Calculated properties

a Ge dangling bond (backed by three Ge) near the interface of GeO2 on Ge(001), 0.9 Å into the Ge from interface 1, total charge 0, reaction: Ge-Cl + H2O → Ge-OH + HCl by r2SCAN+rVV10 (remark: one path at one site in one model; the products have a lower arrangement; not checked against measurements) → energy of the final state relative to the neutral passivated site alone and H2O in the gas 0.28 eV
an As dangling bond (backed by two Ga and one In) near the interface of Al2O3 on In0.5Ga0.5As(110), 1.1 Å into the In0.5Ga0.5As from interface 2, the lower (110) face of In0.5Ga0.5As against Al2O3, total charge 0, reaction: As-H + H2O → As-OH + H2 by r2SCAN (remark: one path at one site in one model; an end point may not be fully relaxed; not checked against measurements) → energy of the final state relative to the neutral passivated site alone and H2O in the gas 0.59 eV
Si-centred dangling bond with O₂Si back-bonds near the interface of SiO$_{2}$ on Si(001), model #2, 0.9 Å into the amorphous SiO2 from interface 1, total charge 0, reaction: Si-F + H2O → Si-OH + HF by HISS (remark: one path at one site in one model; the products have a lower arrangement; not checked against measurements) → energy of the final state relative to the neutral passivated site alone and H2O in the gas 0.30 eV